With DFT-r2SCAN, we obtain for tetragonal Zr8Mo [#139] (remark: without LO-TO splitting) a top zone-centre optical mode of 184 1/cm.

Calculations on LiLuRhSb [F-43m] with SevenNet-0 (machine-learned potential) (remark: without LO-TO splitting) yield a top zone-centre optical mode of 342 1/cm.